formula & space group & theory & result \\
\hline
Sr3GaTi2O9 & P-3m1 & DFT (r2SCAN) & ΔH$_f$ -3.04 eV per atom \\
TiVMn2As4 & P2/m & DFT (r2SCAN) & Ti atomic magnetic moment μ(Ti) 0.37 Bohr magnetons; V atomic magnetic moment μ(V) 1.69 Bohr magnetons \\
C$_5$H$_3$BrO$_2$ & P2$_1$/c & r2SCAN+rVV10 & d$_{NN}$(C–H) 1.08 Å; d$_{NN}$(C–O) 1.22 Å; first-neighbor distance r(C–C) 1.35 Å; d$_{NN}$(C–Br) 1.88 Å \\
PtRuO$_4$ (platinum ruthenium oxide) & Cmmm & DFT (r2SCAN) & modulus of the Ru atomic spin moment with SO coupling 0.92 Bohr magnetons \\
MoMn3Ni12 & P4/mmm & DFT (r2SCAN) & magnetic moment 0.00 Bohr magnetons per atom \\
CuScOSe & P222$_1$ & DFT (r2SCAN) & E$_g$ (r2SCAN, no SOC) 1.32 eV \\
Ni6InAl & P4/mmm & DFT (r2SCAN) & free-carrier plasma energy without interband screening 4.28 eV; unscreened plasma energy (minimum over polarisation directions) 4.13 eV; Q$_{LSP}$ (−ε′/ε″) at 633 nm 0.53; solar absorptance of an opaque sample 34 %; daylight transmittance of a 10 nm film 23 %; mean interband ε″ (800–2500 nm) 51 \\
RaHf(PO$_4$)$_2$ & C2/m & DFT (r2SCAN) & energy separation ΔE to the next valence band 0.00 eV \\
Hf$_3$C$_2$ (hafnium carbide) & Fddd & DFT (r2SCAN) & d$_{NN}$(Hf–C) 2.24 Å \\
Pr$_2$Rh$_3$Ge (praseodymium rhodium germanide) & R$\bar{3}$m & DFT (r2SCAN) & electronic DOS at the Fermi energy 0.52 per eV per atom \\
intermetallic BaCo$_2$Ga$_6$Al$_3$ & P6/mmm & DFT (r2SCAN) & average Bader volume of Ba 26.3 Å³; average Bader volume of Co 20.8 Å³; average Bader volume of Ga 19.2 Å³; average Bader volume of Al 8.2 Å³ \\
double perovskite Ba$_2$YReO$_6$ & - & DFT (r2SCAN) & Ba 5p electron count per atom (filled states) 5.9; centroid of the occupied Ba 5p PDOS (E$_F$ = 0) -13.20 eV; Y 4d electron count per atom (filled states) 1.3; centroid of the occupied Y 4d PDOS (E$_F$ = 0) -4.79 eV; Re 5d electron count per atom (filled states) 4.3; centroid of the occupied Re 5d PDOS (E$_F$ = 0) -5.01 eV \\
BaAgZnF$_6$ (barium silver zinc fluoride) & C2 & DFT (r2SCAN) & main component V$_{zz}$ of the EFG tensor at Ag -20.8 ×10²¹ V/m²; EFG asymmetry (Ag) 0.20; main component V$_{zz}$ of the EFG tensor at Ba -5.04 ×10²¹ V/m²; EFG asymmetry (Ba) 0.40; Ba NQCC (absolute value) 28.7 MHz; frequency of the uppermost Ba NQR line 14.8 MHz \\
Na$_4$FeH$_6$ (sodium iron hydride) & P4/mnc & DFT (r2SCAN) & d$_{NN}$(Fe–H) 1.63 Å; d$_{NN}$(Na–H) 2.32 Å \\
Cd3Ga2Te6 & C2 & r2SCAN+rVV10 & Cd 4d electron count per atom (filled states) 10; occupied Cd 4d band center relative to the valence band maximum -8.49 eV; Ga 4s electron count per atom (filled states) 1.1; occupied Ga 4s band center relative to the valence band maximum -7.03 eV; Ga 4p electron count per atom (filled states) 1.9; Te 5s electron count per atom (filled states) 1.8 \\
Ba$_2$LaCu$_5$S$_6$ (barium lanthanum copper sulfide) & C2/m & DFT (r2SCAN) & pressure coefficient of the band gap dE_g/dP -28.5 meV/GPa; calculated hydrostatic deformation potential of the gap (dE_g/dlnV) 1.60 eV; calculated dE_g^dir/d ln V 1.16 eV; bulk modulus under hydrostatic loading 56.3 GPa \\
ZrH$_2$Po & R3m & DFT (r2SCAN) & average volume per atom 15.1 Å3/atom \\
antiperovskite Lu3InN & Pm-3m & DFT (r2SCAN) & d$_{NN}$(Lu–N) 2.33 Å; d$_{NN}$(Lu–In) 3.29 Å \\
LaMg$_2$CrH$_8$ (lanthanum magnesium chromium hydride) & P$\bar{3}$m1 & hybrid DFT (HSE06) & calculated E$_g$ 1.15 eV \\
intermetallic SrIrCu & Imma & DFT (r2SCAN) & average Bader volume of Sr 16.7 Å³; average Bader volume of Ir 23.5 Å³; average Bader volume of Cu 15.7 Å³ \\
ThHfCo$_2$H$_6$ (thorium hafnium cobalt hydride) & R$\bar{3}$m & DFT (r2SCAN) & Hf NQCC (absolute value) 990 MHz; frequency of the uppermost Hf NQR line 212 MHz; main component V$_{zz}$ of the EFG tensor at Co -1.54 ×10²¹ V/m²; EFG asymmetry (Co) 0.00; Co NQCC (absolute value) 15.7 MHz; frequency of the uppermost Co NQR line 3.36 MHz \\
intermetallic V$_2$CrCo & P4/mmm & DFT (r2SCAN) & imaginary part of the interband dielectric function at 0.5 eV 41; imaginary part of the interband dielectric function at 0.75 eV 39; imaginary part of the interband dielectric function at 1 eV 40; imaginary part of the interband dielectric function at 1.25 eV 35; imaginary part of the interband dielectric function at 1.5 eV 29; imaginary part of the interband dielectric function at 2 eV 28 \\
intermetallic La$_3$Mg$_3$Pt$_2$In & P$\bar{6}$2m & DFT (r2SCAN) & optical dielectric constant (real part, 633 nm) -7.7; Im(ε) at 633 nm 17 \\
Cd2P2O7 & P-1 & DFT (r2SCAN) & d$_{NN}$(P–O) 1.51 Å; d$_{NN}$(Cd–O) 2.23 Å \\